{"formula": "Li7AgO4", "sg": "P-43m", "xc": "PBE", "mass density [g/cc]": 3.189, "mean nearest-neighbor separation [angstrom]": 2.051, "length of lattice vector a [angstrom]": 4.860, "mean Ag-site bond distance (CN = 10) [angstrom]": 2.367}
{"formula": "Pb2HfTiO6", "sg": "Pmm2", "case": "(001) biaxial strain, ε = -0.8%", "xc": "PBE", "remark": "without LO-TO splitting", "top zone-centre optical mode [cm-1]": 714}
{"formula": "MgCu4Sn", "sg": "F-43m", "case": "uniaxially strained by +0.75% along [110]", "xc": "PBE", "mass density [g/cc]": 7.385, "mean nearest-neighbor separation [angstrom]": 2.638, "d_min(Cu–first shell) [angstrom]": 2.490, "longest Cu–X distance (X = first-shell neighbor) [angstrom]": 2.537, "mean strain normal to the load axis [%]": -0.201}
{"formula": "Si2GeSn", "sg": "P-4m2", "case": "+1.5% biaxial strain in the (001) plane, other dimensions held", "xc": "MACE-MPA-0 (machine-learned potential)", "energy difference ΔE with respect to the unstrained lattice [meV/atom]": 4.961, "⟨σ∥⟩ (tension positive) [GPa]": 2.060}
{"formula": "TaInPCl", "case": "sheet", "xc": "HSEsol", "remark": "doubtful", "work function φ [eV]": 4.6}
{"formula": "In3SbAs2", "sg": "P3m1", "xc": "PBEsol", "bulk elastic modulus [GPa]": 50}
{"formula": "Hf2ZrNb2N5", "sg": "R3m", "case": "+3.6% uniaxial strain along [11-20]", "xc": "PBEsol", "unit-cell parameter c [angstrom]": 38.11, "mass density [g/cc]": 10.41, "mean nearest-neighbor separation [angstrom]": 2.206, "d_min(Nb–first shell) [angstrom]": 2.194, "longest Nb–X distance (X = first-shell neighbor) [angstrom]": 2.265, "mean strain normal to the load axis [%]": -1.065}
{"formula": "WVC2", "sg": "Pmm2", "xc": "revPBE", "ΔHf [eV/atom]": -0.1}